Calculations on GaIn<sub>2</sub>YN<sub>4</sub> (#25) with PET-OMAD-S (machine-learned potential) (remark: without LO-TO splitting) yield a highest zone-center phonon of 620 cm-1.
Calculations on Pt<sub>5</sub>Rh (#65) (-3% biaxial strain in the (010) plane) with hybrid DFT (HSE06) (remark: without LO-TO splitting) yield a highest zone-center phonon of 219 cm-1.
With DFT-PBEsol, we obtain for Mg<sub>5</sub>Au (#189) (remark: without LO-TO splitting) a highest zone-center phonon of 294 cm-1.
With hybrid DFT (HSE06), we obtain for TaW5 (Cmmm) (-3.6% uniaxial strain along [001]) (remark: without LO-TO splitting) a highest zone-center phonon of 241 cm-1.
With optB88-vdW, we obtain for lithium orthoniobate (#139) (remark: without LO-TO splitting) a highest zone-center phonon of 674 cm-1.
With SevenNet-0 (machine-learned potential), we obtain for TaTiSb (#139) (+5.4% shear strain between [001] and [110]) (remark: without LO-TO splitting) a highest zone-center phonon of 186 cm-1.
Calculations on BiLaBa<sub>2</sub>O<sub>6</sub> (#12) (-4.5% uniaxial strain along [010]) with DFT-PBEsol (remark: without LO-TO splitting) yield a highest zone-center phonon of 649 cm-1.
Calculations on Mn2CoSn (F-43m) (-2% biaxial strain in the (111) plane) with DFT-PBEsol (remark: doubtful; without LO-TO splitting) yield a highest zone-center phonon of 265 cm-1.
With MACE-MPA-0 (machine-learned potential), we obtain for HgPdYGe<sub>2</sub> (#119) (on the lattice of YPdZnGe2) (remark: without LO-TO splitting) a highest zone-center phonon of 316 cm-1.
With PET-OMat-S (machine-learned potential), we obtain for D0a Ni<sub>3</sub>Nb (remark: without LO-TO splitting) a highest zone-center phonon of 259 cm-1.
With SevenNet-l3i5 (machine-learned potential), we obtain for IrV<sub>3</sub>Zr<sub>2</sub> (#166) (remark: without LO-TO splitting) a highest zone-center phonon of 289 cm-1.
With MACE-MPA-0 (machine-learned potential), we obtain for ZrNi6Al (P4/mmm) (+3% biaxial strain in the (110) plane, other dimensions held) (remark: without LO-TO splitting) a highest zone-center phonon of 252 cm-1.
With DFT-PBEsol, we obtain for BaTiNb2O8 (P-3m1) (-1.5% uniaxial strain along [11-20]) (remark: without LO-TO splitting) a highest zone-center phonon of 952 cm-1.
With DFT-PBEsol, we obtain for Ga4GeAs2Se (I-42m) (remark: without LO-TO splitting) a highest zone-center phonon of 284 cm-1.
Calculations on CGeSi<sub>3</sub> (#160) with DFT-PBEsol (remark: without LO-TO splitting) yield a highest zone-center phonon of 727 cm-1.
Calculations on zinc-blende cadmium selenide (#216) (-1.5% uniaxial strain along [110]) with bond-order (force field) (remark: without LO-TO splitting) yield a highest zone-center phonon of 229 cm-1. Experimentally, unstrained CdSe (zincblende, F-43m) has a zone-centre TO phonon of 169 cm⁻¹ (300 K).